Relaxed structures from a DFT study of As on Ga's site next to B on Ga's site in GaAs (F-43m)

They can include metastable forms and reference structures, such as a clean host or a free molecule. Learned potentials proposed many of the starting structures, and made any amorphous part.

A periodic cell (As129BGa126, charge +2), relaxed in DD-r2SCAN (8.6% exact exchange):
256
Lattice="-11.3151 11.3151 11.3151 11.3151 -11.3151 11.3151 11.3151 11.3151 -11.3151" pbc="T T T"
As 12.727 9.896 -9.898
Ga 11.31 8.48 -8.482
As 12.726 7.069 -7.067
As 9.897 9.898 -7.068
As 7.068 12.727 -7.067
Ga 8.481 8.483 -5.664
Ga 14.115 8.479 -5.625
Ga 11.3 11.301 -5.633
Ga 8.478 14.116 -5.625
As 7.088 4.281 -4.229
As 4.28 7.089 -4.228
As 9.898 7.079 -4.239
As 7.078 9.9 -4.239
As 12.682 9.886 -4.194
As 9.885 12.684 -4.194
Ga 8.531 5.657 -2.806
Ga 14.149 5.653 -2.83
Ga 5.657 8.532 -2.806
Ga 11.26 8.471 -2.759
Ga 8.47 11.261 -2.759
Ga 5.652 14.151 -2.83
As 1.436 1.437 -1.416
As 18.384 1.416 -1.412
As 9.928 4.241 -1.416
As 15.56 4.242 -1.417
As 4.268 4.27 -1.413
As 12.736 7.073 -1.412
As 4.24 9.929 -1.416
As 7.072 12.737 -1.412
As 4.241 15.561 -1.417
As 1.415 18.385 -1.412
As 7.257 7.258 -1.289
As 9.72 9.721 -1.25
Ga 8.51 2.809 -0.055
Ga 2.807 8.512 -0.055
Ga 0.009 0.01 0.011
Ga 16.962 0.011 0.002
Ga 19.793 2.829 0.005
Ga 14.124 2.854 -0.003
As 5.716 5.717 0.016
Ga 11.275 5.723 -0.005
Ga 5.722 11.276 -0.005
Ga 11.253 11.254 0.027
Ga 2.853 14.126 -0.003
Ga 0.009 16.964 0.002
Ga 2.827 19.795 0.005
Ga 2.82 2.822 0.065
B 8.49 8.492 0.055
As 9.757 7.244 1.261
As 7.243 9.758 1.262
As 12.723 -1.407 1.415
As 18.382 -1.409 1.412
As 4.238 1.388 1.424
As 9.889 1.428 1.419
As 15.542 1.432 1.413
As 21.21 1.413 1.418
As 1.387 4.24 1.424
As 7.085 4.239 1.435
As 18.383 4.242 1.418
As 12.693 4.288 1.405
As 4.237 7.087 1.435
As 1.426 9.891 1.419
As -1.408 12.724 1.415
As 4.287 12.695 1.405
As 1.431 15.544 1.413
As -1.41 18.383 1.413
As 4.241 18.384 1.418
Ga 5.645 -2.835 2.841
Ga 11.317 -2.825 2.832
Ga 8.48 -0.005 2.824
Ga 14.136 0.012 2.824
Ga 19.794 -0.005 2.833
Ga 16.965 2.831 2.832
Ga 11.314 2.85 2.819
Ga -2.836 5.646 2.841
Ga 14.136 5.669 2.826
Ga 8.504 5.779 2.799
Ga -0.006 8.481 2.824
Ga 5.778 8.505 2.799
Ga 11.272 8.514 2.789
Ga -2.826 11.318 2.832
Ga 2.849 11.316 2.819
Ga 8.513 11.274 2.789
Ga 0.01 14.137 2.824
Ga 5.668 14.137 2.825
Ga 2.83 16.966 2.832
Ga 2.808 -0.02 2.853
Ga -0.022 2.81 2.853
Ga 5.596 2.805 2.859
Ga 2.803 5.598 2.86
As 7.07 -4.244 4.246
As 9.898 -1.41 4.242
As 15.556 -1.407 4.237
As 7.074 1.425 4.236
As 12.72 1.428 4.235
As 9.879 4.283 4.194
As 15.549 4.251 4.239
As -4.245 7.071 4.246
As 1.424 7.075 4.236
As 12.691 7.085 4.206
As -1.411 9.899 4.242
As 4.282 9.881 4.194
As 1.427 12.721 4.235
As 7.084 12.693 4.206
As -1.409 15.557 4.237
As 4.25 15.551 4.238
As 12.74 -4.239 4.252
As 4.226 -1.423 4.265
As 1.401 1.402 4.262
As -1.424 4.227 4.265
As 4.235 4.237 4.277
As 7.076 7.077 4.274
As 9.907 9.908 4.254
As -4.24 12.741 4.252
Ga 11.307 0.014 5.648
Ga 8.479 2.86 5.641
Ga 11.305 5.674 5.644
Ga 2.859 8.481 5.641
Ga 14.124 8.491 5.639
Ga 0.012 11.308 5.648
Ga 5.673 11.307 5.644
Ga 8.49 14.125 5.639
Ga 11.321 -5.648 5.664
Ga 8.48 -2.824 5.653
Ga 14.15 -2.81 5.66
Ga 5.643 0.003 5.661
Ga 16.961 0.003 5.657
Ga 2.808 2.809 5.684
Ga 14.136 2.839 5.65
Ga 0.002 5.644 5.661
Ga 5.656 5.657 5.686
Ga 16.967 5.658 5.656
Ga -2.826 8.481 5.654
Ga 8.501 8.503 5.681
Ga -5.65 11.323 5.664
Ga 2.838 14.138 5.65
Ga -2.812 14.151 5.66
Ga 0.002 16.963 5.657
Ga 5.657 16.968 5.656
As 12.748 -7.068 7.089
As 4.243 -4.245 7.074
As 9.894 -4.242 7.069
As 7.07 -1.407 7.067
As 12.723 -1.405 7.067
As 4.232 1.405 7.087
As 9.895 1.434 7.055
As 15.554 1.424 7.067
As -4.247 4.245 7.074
As 1.404 4.233 7.087
As 7.07 4.243 7.083
As 12.718 4.251 7.059
As -1.408 7.072 7.067
As 4.242 7.071 7.083
As 9.903 7.075 7.081
As 15.542 7.074 7.058
As -4.243 9.896 7.069
As 1.433 9.896 7.055
As 7.073 9.905 7.081
As -7.07 12.75 7.089
As -1.406 12.725 7.067
As 4.25 12.719 7.059
As 7.072 15.544 7.058
As 1.423 15.555 7.066
Ga 11.313 -8.476 8.493
Ga 8.478 -5.662 8.477
Ga 14.132 -5.59 8.469
Ga 5.655 -2.825 8.485
Ga 11.295 -2.811 8.472
Ga 2.81 -0.012 8.501
Ga 8.481 0.015 8.476
Ga 14.128 0.023 8.47
Ga -0.013 2.812 8.501
Ga 5.649 2.824 8.496
Ga 11.31 2.839 8.48
Ga 2.823 5.65 8.496
Ga -2.826 5.657 8.485
Ga 8.487 5.662 8.497
Ga 14.137 5.66 8.48
Ga -5.663 8.479 8.477
Ga 0.014 8.482 8.476
Ga 5.661 8.488 8.497
Ga 11.32 8.491 8.495
Ga -8.477 11.314 8.493
Ga -2.812 11.296 8.472
Ga 2.837 11.311 8.48
Ga 8.49 11.321 8.495
Ga -5.591 14.134 8.469
Ga 0.021 14.129 8.47
Ga 5.658 14.138 8.48
As 9.892 -7.072 9.901
As 7.07 -4.244 9.895
As 12.704 -4.236 9.899
As 4.243 -1.415 9.904
As 9.892 -1.406 9.897
As 1.364 1.365 9.915
As 7.071 1.415 9.903
As 12.727 1.421 9.899
As -1.416 4.244 9.904
As 4.224 4.225 9.908
As 9.902 4.243 9.904
As -4.245 7.071 9.896
As 1.414 7.072 9.903
As 7.069 7.07 9.908
As -7.073 9.893 9.901
As -1.407 9.894 9.897
As 4.242 9.903 9.904
As 9.909 9.91 9.905
As -4.238 12.705 9.899
As 1.42 12.728 9.899
Ga 5.657 -5.656 11.316
Ga 11.289 -5.656 11.317
Ga 2.834 -2.827 11.32
Ga 8.478 -2.827 11.313
Ga 5.657 0 11.317
Ga 11.318 -0.003 11.307
Ga -2.828 2.836 11.32
Ga 2.799 2.8 11.32
Ga 8.49 2.825 11.315
Ga 5.647 5.649 11.316
Ga -5.657 5.658 11.316
Ga -0.002 5.659 11.317
Ga -2.828 8.48 11.312
Ga 2.824 8.491 11.315
Ga 8.488 8.49 11.319
Ga -5.657 11.291 11.317
Ga -0.004 11.319 11.307
As 4.245 -4.24 12.733
As 9.889 -4.246 12.736
As 1.419 -1.412 12.733
As 7.072 -1.41 12.734
As -1.414 1.42 12.733
As 4.242 1.414 12.732
As -4.241 4.246 12.733
As 1.413 4.243 12.731
As 7.073 4.241 12.727
As -1.412 7.073 12.734
As 4.239 7.074 12.727
As -4.247 9.891 12.736
Ga 5.659 -2.824 14.148
Ga 5.66 2.831 14.142
Ga -2.825 5.661 14.148
Ga 2.829 5.661 14.142
Ga 8.488 5.655 14.137
Ga 5.654 8.49 14.137
Ga 2.833 0.007 14.15
Ga 0.006 2.834 14.15
As 4.243 -1.406 15.565
As 1.42 1.421 15.566
As -1.408 4.244 15.565
As 4.248 4.249 15.559
As 7.073 7.074 15.551
Ga 0.009 0.01 16.983
Ga 2.837 2.839 16.971
Ga 5.663 5.665 16.961
As 1.417 -1.409 18.392
As -1.41 1.419 18.392

A periodic cell (As129BGa126, charge +1, net moment 1 μB), relaxed in DD-r2SCAN (8.6% exact exchange):
256
Lattice="-11.3151 11.3151 11.3151 11.3151 -11.3151 11.3151 11.3151 11.3151 -11.3151" pbc="T T T"
As 9.827 12.741 -9.827
Ga 11.264 8.463 -8.462
Ga 8.433 11.272 -8.434
As 12.728 7.078 -7.075
As 7.052 12.736 -7.052
As 9.887 9.893 -7.044
Ga 8.469 8.466 -5.637
Ga 5.642 11.31 -5.642
Ga 11.313 11.313 -5.64
As 12.729 4.245 -4.247
As 4.243 7.071 -4.243
As 9.886 7.052 -4.234
As 7.066 9.899 -4.235
As 12.727 9.896 -4.236
As 4.233 12.73 -4.233
Ga 8.463 5.628 -2.823
Ga 2.83 5.66 -2.83
Ga 14.141 5.66 -2.832
Ga 5.654 8.483 -2.822
Ga 11.306 8.476 -2.825
Ga 2.821 11.311 -2.821
Ga 8.484 11.313 -2.823
Ga 5.658 14.141 -2.827
Ga 2.84 16.962 -2.841
As 12.73 1.418 -1.413
As 18.373 1.415 -1.412
As 9.902 4.24 -1.411
As 15.555 4.245 -1.416
As 4.259 4.251 -1.426
As 1.415 7.069 -1.416
As 7.076 7.072 -1.412
As 12.729 7.07 -1.414
As 4.244 9.9 -1.407
As 9.901 9.9 -1.413
As 1.407 12.727 -1.408
As 7.071 12.729 -1.412
As 4.244 15.558 -1.414
As 1.42 18.372 -1.42
Ga 2.877 2.785 -0.056
Ga 11.316 0.003 -0.001
Ga 16.955 -0.002 0.001
Ga 8.491 2.83 0.004
Ga 14.139 2.838 0.005
Ga 19.79 2.835 -0.021
Ga 0.008 5.644 -0.008
Ga 5.668 5.662 0.004
Ga 11.315 5.66 0.004
Ga 2.83 8.484 0.002
Ga 8.492 8.487 0.006
Ga -0.008 11.312 0.008
Ga 5.665 11.312 0.009
Ga 2.829 14.14 -0.002
Ga 0 16.96 0
As 12.727 -1.415 1.413
As 18.359 -1.422 1.428
As 4.257 1.413 1.408
As 9.903 1.417 1.417
As 15.551 1.416 1.416
As 1.425 4.189 1.364
As 7.079 4.246 1.418
As 12.731 4.258 1.429
As -1.406 7.06 1.406
As 4.245 7.067 1.415
As 9.907 7.077 1.422
As 1.416 9.899 1.415
As 7.086 9.901 1.429
As -1.425 12.726 1.425
As 4.244 12.728 1.415
As 1.415 15.556 1.414
As -1.423 18.361 1.423
As 1.41 21.184 1.427
Ga 2.832 0.034 2.832
Ga 8.466 0.002 2.806
Ga 14.138 -0.002 2.831
Ga 0.02 2.835 2.84
Ga 5.668 2.834 2.834
Ga 11.316 2.836 2.835
Ga 16.966 2.829 2.826
Ga 2.833 5.627 2.805
Ga -2.824 5.658 2.824
Ga 8.493 5.663 2.834
Ga 14.144 5.681 2.849
Ga 0.004 8.479 2.823
Ga 5.663 8.485 2.833
Ga 11.323 8.492 2.837
Ga -2.844 11.31 2.844
Ga 2.832 11.314 2.83
Ga 8.509 11.317 2.848
Ga -0.004 14.14 2.831
Ga 5.655 14.151 2.822
Ga -2.845 16.952 2.844
Ga 2.824 17.001 2.797
As 4.232 -1.412 4.23
As 9.885 -1.415 4.228
As 15.55 -1.416 4.249
As 7.076 1.417 4.244
As 12.726 1.413 4.244
As -1.415 4.24 4.24
As 4.249 4.242 4.244
As 15.556 4.244 4.244
As -4.239 7.069 4.238
As 1.419 7.052 4.225
As -1.41 9.896 4.239
As 4.249 9.899 4.246
As 1.416 12.729 4.241
As 7.071 12.732 4.239
As -1.42 15.548 4.25
As 4.238 15.579 4.223
As 1.412 1.415 4.257
As 9.909 4.258 4.254
As 7.085 7.08 4.252
As 12.742 7.114 4.28
As 9.945 9.913 4.279
As -4.27 12.719 4.27
As -4.254 18.373 4.254
Ga 11.305 -0.003 5.65
Ga 2.831 8.476 5.647
Ga 2.827 14.155 5.643
Ga 2.826 -2.824 5.66
Ga 8.481 -2.83 5.652
Ga 14.136 -2.832 5.661
Ga 5.654 0.005 5.653
Ga -2.827 2.829 5.664
Ga 2.838 2.834 5.667
Ga 8.493 2.836 5.66
Ga 14.142 2.826 5.657
Ga -5.651 5.653 5.651
Ga 0.004 5.657 5.657
Ga 5.667 5.664 5.659
Ga 11.327 5.678 5.667
Ga -2.821 8.481 5.651
Ga 8.505 8.499 5.661
Ga -5.69 11.298 5.69
Ga 0.002 11.312 5.655
Ga 5.662 11.32 5.661
Ga -2.838 14.132 5.663
Ga -5.668 16.953 5.667
Ga -0.008 16.969 5.658
As 4.243 -4.243 7.068
As 9.9 -4.248 7.07
As 7.068 -1.416 7.066
As 12.722 -1.415 7.07
As -1.417 1.416 7.078
As 4.25 1.419 7.076
As 9.9 1.413 7.071
As -4.244 4.244 7.074
As 1.415 4.245 7.074
As 12.729 4.243 7.071
As 7.092 4.264 7.076
As -7.066 7.068 7.065
As -1.413 7.071 7.07
As 4.247 7.073 7.072
As 9.947 7.131 7.092
As -4.233 9.899 7.063
As 1.417 9.894 7.065
As 7.084 9.903 7.083
As -1.411 12.726 7.07
As 4.238 12.734 7.064
As -4.279 15.515 7.08
As 7.071 15.557 7.066
As -7.199 12.569 7.199
B -8.429 11.304 8.429
Ga 8.51 -5.688 8.482
Ga 5.667 -2.839 8.484
Ga 11.313 -2.831 8.485
Ga 2.833 0.001 8.49
Ga 8.485 -0.001 8.483
Ga -0.006 2.838 8.491
Ga 5.672 2.84 8.487
Ga 11.317 2.825 8.485
Ga -2.85 5.681 8.485
Ga 2.832 5.66 8.488
Ga 8.517 5.686 8.49
Ga -5.7 8.537 8.461
Ga 0.002 8.487 8.485
Ga 5.655 8.491 8.489
Ga 11.426 8.544 8.482
Ga -2.824 11.312 8.483
Ga 2.825 11.316 8.482
Ga 8.482 11.35 8.483
Ga -5.704 14.082 8.49
Ga 0 14.144 8.484
Ga 5.648 14.149 8.477
As -9.621 12.622 9.62
As -7.211 10.066 9.715
As 9.951 -7.126 9.89
As 7.09 -4.263 9.895
As 4.25 -1.421 9.898
As 9.899 -1.416 9.899
As 1.413 1.418 9.9
As 7.074 1.414 9.899
As 4.247 4.245 9.9
As 9.901 4.241 9.9
As -1.429 4.258 9.899
As -4.28 7.114 9.888
As 1.414 7.07 9.901
As 7.075 7.078 9.902
As -1.412 9.901 9.899
As 4.235 9.896 9.903
As 9.888 9.869 9.905
As -4.235 12.73 9.897
Ga -8.482 8.544 11.204
Ga -5.702 11.322 11.247
Ga 5.658 -5.658 11.31
Ga 2.83 -2.828 11.313
Ga 8.491 -2.836 11.311
Ga 0.001 0.003 11.314
Ga 5.66 -0.003 11.312
Ga -2.836 2.836 11.314
Ga 2.831 2.829 11.315
Ga 8.484 2.825 11.318
Ga -5.667 5.678 11.303
Ga -0.005 5.66 11.315
Ga 5.657 5.654 11.323
Ga -2.837 8.492 11.306
Ga 2.824 8.476 11.324
As -11.274 11.353 11.274
Ga 8.461 8.463 11.366
As 7.075 -7.075 12.729
As 4.244 -4.244 12.727
As 1.415 -1.414 12.727
As 7.076 -1.419 12.725
As -1.417 1.417 12.727
As 4.244 1.411 12.726
As 1.411 4.24 12.727
As 7.065 4.233 12.735
As -4.255 4.258 12.721
As -7.093 7.131 12.682
As -1.423 7.077 12.722
As 4.233 7.052 12.744
As -4.279 9.913 12.685
Ga 5.664 -2.834 14.136
Ga 2.832 -0.003 14.138
Ga -0.004 2.83 14.139
Ga -2.835 5.663 14.137
Ga -5.661 8.499 14.125
Ga -0.006 8.487 14.138
Ga 5.652 2.817 14.153
Ga 2.823 5.628 14.167
Ga 5.636 8.467 14.16
As 4.251 -1.416 15.548
As 1.417 1.415 15.55
As -4.252 7.08 15.545
As -1.418 4.246 15.551
As 4.235 4.2 15.594
As 1.412 7.072 15.554
Ga 2.854 -2.778 17.015
Ga 0.068 0.007 17.016
Ga -2.834 2.834 16.962
Ga 2.825 2.767 17.019
Ga -5.66 5.664 16.963
Ga -0.005 5.662 16.962
As -1.408 1.413 18.373
As 1.425 4.251 18.371
As 1.6 -1.249 18.525
Ga 0.056 2.785 19.753

A periodic cell (As129BGa126), relaxed in DD-r2SCAN (8.6% exact exchange):
256
Lattice="-11.3151 11.3151 11.3151 11.3151 -11.3151 11.3151 11.3151 11.3151 -11.3151" pbc="T T T"
As 9.75 12.748 -9.75
Ga 11.274 8.477 -8.468
Ga 8.392 11.302 -8.392
As 7.063 7.062 -7.063
As 12.724 7.081 -7.071
As 9.878 9.899 -7.047
As 7.009 12.741 -7.009
Ga 11.312 5.657 -5.656
Ga 8.473 8.473 -5.639
Ga 5.615 11.314 -5.615
Ga 11.311 11.313 -5.648
As 12.73 4.244 -4.246
As 4.244 7.072 -4.244
As 9.887 7.054 -4.234
As 7.062 9.9 -4.233
As 12.728 9.898 -4.238
As 4.213 12.734 -4.213
Ga 8.466 5.63 -2.825
Ga 2.834 5.655 -2.834
Ga 14.144 5.658 -2.832
Ga 5.654 8.483 -2.821
Ga 11.308 8.478 -2.827
Ga 2.809 11.31 -2.81
Ga 8.483 11.315 -2.826
Ga 5.653 14.146 -2.822
Ga 2.837 16.974 -2.838
As 12.732 1.418 -1.414
As 18.384 1.416 -1.404
As 9.903 4.24 -1.412
As 15.558 4.244 -1.416
As 4.266 4.254 -1.428
As 1.414 7.058 -1.415
As 7.08 7.074 -1.412
As 12.73 7.071 -1.415
As 4.241 9.897 -1.405
As 9.902 9.903 -1.415
As 1.402 12.732 -1.402
As 7.069 12.73 -1.411
As 4.242 15.565 -1.411
As 1.421 18.386 -1.421
Ga 2.866 2.755 -0.111
Ga 11.317 0.005 0
Ga 16.963 -0.002 0.003
As 0.03 0.086 -0.03
Ga 8.49 2.829 0.002
Ga 14.142 2.838 0.006
Ga 19.79 2.824 0.027
Ga 0.009 5.62 -0.009
Ga 5.67 5.661 -0.002
Ga 11.316 5.661 0.003
Ga 2.828 8.475 0.001
Ga 8.493 8.489 0.003
Ga -0.007 11.311 0.007
Ga 5.663 11.311 0.009
Ga 2.829 14.146 0
Ga 0.002 16.974 -0.002
As 12.729 -1.412 1.412
As 18.362 -1.417 1.436
As 4.246 1.412 1.398
As 9.903 1.417 1.418
As 15.554 1.417 1.418
As 1.417 4.152 1.353
As 7.077 4.244 1.417
As 12.731 4.258 1.428
As -1.404 7.05 1.403
As 4.24 7.057 1.414
As 9.907 7.077 1.421
As 1.416 9.895 1.413
As 7.084 9.898 1.429
As -1.418 12.731 1.418
As 4.244 12.73 1.415
As 1.416 15.565 1.413
As -1.422 18.373 1.422
As 1.409 21.18 1.428
Ga 16.954 -2.842 2.842
Ga 2.82 0.022 2.82
Ga 8.466 0.001 2.807
Ga 14.14 0 2.832
Ga -0.027 2.824 2.84
Ga 5.659 2.825 2.823
Ga 11.315 2.836 2.835
Ga 16.963 2.834 2.834
Ga 2.82 5.602 2.789
Ga -2.828 5.656 2.828
Ga 8.491 5.661 2.832
Ga 14.141 5.684 2.85
Ga 0.005 8.471 2.82
Ga 5.658 8.479 2.83
Ga 11.321 8.495 2.837
Ga -2.832 11.31 2.831
Ga 2.831 11.312 2.827
Ga 8.507 11.316 2.849
Ga 0.001 14.146 2.828
Ga 5.657 14.152 2.824
Ga -2.839 16.961 2.839
Ga 2.826 17.013 2.797
As 4.233 -1.407 4.231
As 9.886 -1.417 4.231
As 1.403 1.416 4.246
As 7.074 1.418 4.242
As 12.726 1.415 4.246
As 4.246 4.236 4.24
As 15.55 4.249 4.247
As 1.42 7.042 4.219
As -4.24 7.072 4.239
As -1.406 9.893 4.234
As 4.247 9.899 4.243
As -4.249 12.723 4.249
As 1.417 12.731 4.238
As 7.073 12.733 4.241
As -1.416 15.554 4.246
As 4.239 15.582 4.221
As 15.548 -1.415 4.253
As -1.417 4.254 4.256
As 9.909 4.258 4.252
As 7.084 7.08 4.25
As 12.742 7.117 4.278
As 9.944 9.915 4.279
Ga 2.829 8.47 5.64
Ga 2.831 14.156 5.643
Ga 2.829 -2.823 5.657
Ga 8.485 -2.836 5.657
Ga 14.136 -2.832 5.66
Ga 5.656 0.002 5.653
Ga 11.306 -0.004 5.652
Ga -2.834 2.834 5.667
Ga 2.83 2.827 5.658
Ga 8.491 2.837 5.658
Ga 14.136 2.831 5.662
Ga -5.654 5.658 5.653
Ga 0 5.663 5.664
Ga 5.663 5.66 5.654
Ga 11.322 5.683 5.666
Ga -2.818 8.483 5.651
Ga 8.504 8.501 5.663
Ga -5.665 11.308 5.664
Ga 0.004 11.311 5.651
Ga 5.661 11.318 5.659
Ga -2.831 14.136 5.656
Ga -5.664 16.956 5.663
As 9.9 -4.258 7.074
As 4.245 -4.243 7.068
As 7.072 -1.417 7.068
As 12.72 -1.418 7.073
As -1.418 1.417 7.076
As 4.25 1.42 7.074
As 9.9 1.415 7.071
As -4.248 4.249 7.08
As 1.416 4.244 7.072
As 7.093 4.267 7.076
As 12.726 4.25 7.073
As -7.065 7.075 7.065
As -1.411 7.078 7.077
As 4.247 7.072 7.069
As 9.954 7.138 7.089
As -4.228 9.901 7.056
As 1.418 9.892 7.061
As 7.083 9.908 7.081
As -1.409 12.727 7.067
As 4.241 12.735 7.064
As -4.272 15.518 7.074
As 7.075 15.551 7.069
As -7.158 12.57 7.158
B -8.385 11.334 8.384
Ga 8.525 -5.713 8.495
Ga 5.674 -2.845 8.485
Ga 11.314 -2.84 8.487
Ga 2.835 -0.001 8.487
Ga 8.488 -0.003 8.484
Ga -0.006 2.838 8.488
Ga 5.672 2.841 8.484
Ga 11.315 2.831 8.486
Ga -2.85 5.684 8.489
Ga 2.831 5.658 8.485
Ga 8.517 5.698 8.488
Ga -5.697 8.544 8.461
Ga 0.002 8.492 8.488
Ga 5.658 8.492 8.486
Ga 11.42 8.566 8.488
Ga -2.825 11.314 8.48
Ga 2.827 11.315 8.48
Ga 8.494 11.337 8.494
Ga -5.701 14.086 8.48
Ga 0.002 14.143 8.484
Ga 5.657 14.142 8.485
As -9.579 12.582 9.579
As -7.203 10.074 9.7
As 9.962 -7.163 9.897
As 7.096 -4.273 9.894
As 4.254 -1.423 9.896
As 9.902 -1.42 9.899
As 1.414 1.418 9.897
As 7.076 1.415 9.897
As 4.246 4.244 9.899
As -1.428 4.258 9.898
As 9.902 4.25 9.899
As -4.279 7.117 9.888
As 1.415 7.071 9.9
As 7.071 7.081 9.906
As -1.412 9.906 9.901
As 4.238 9.898 9.902
As 9.887 9.865 9.906
As -4.235 12.733 9.894
Ga -8.489 8.566 11.21
Ga -5.705 11.324 11.244
Ga 5.651 -5.652 11.315
Ga 2.827 -2.823 11.313
Ga 8.495 -2.844 11.31
Ga 0 0.005 11.313
Ga 5.664 -0.004 11.311
Ga -2.835 2.836 11.314
Ga 2.831 2.828 11.313
Ga 8.487 2.831 11.314
Ga -5.666 5.683 11.307
Ga -0.004 5.661 11.314
Ga 5.656 5.657 11.318
Ga -2.837 8.495 11.308
Ga 2.827 8.478 11.322
Ga 8.468 8.478 11.355
As 7.059 -7.061 12.732
As 4.238 -4.238 12.726
As 1.413 -1.409 12.727
As 7.081 -1.422 12.721
As -1.418 1.417 12.727
As 4.247 1.412 12.724
As 1.412 4.24 12.726
As 7.068 4.239 12.73
As -4.253 4.258 12.721
As -7.09 7.138 12.676
As -1.422 7.077 12.723
As 4.234 7.054 12.743
As -4.279 9.915 12.686
Ga 5.664 -2.833 14.133
Ga 2.834 -0.001 14.139
Ga -0.003 2.829 14.14
Ga 5.658 2.821 14.146
Ga -2.833 5.661 14.139
Ga -5.663 8.501 14.126
Ga -0.004 8.489 14.136
Ga 2.825 5.63 14.164
As 4.259 -1.414 15.542
As 1.42 1.418 15.55
As -4.251 7.08 15.546
As -1.417 4.244 15.553
As 4.241 4.203 15.587
As 1.412 7.074 15.55
Ga 2.854 -2.771 17.012
Ga 0.071 0.009 17.02
Ga -2.824 2.825 16.971
Ga 2.834 2.771 17.016
Ga -5.654 5.66 16.967
Ga 0.002 5.661 16.96
As -1.398 1.412 18.384
As 1.427 4.254 18.363
As 1.615 -1.241 18.518
Ga 0.111 2.755 19.764
